DFT results

Ti2VCoZnSi in P4/nmm, #129; DFT-r2SCAN; formation energy per atom -0.42 eV per atom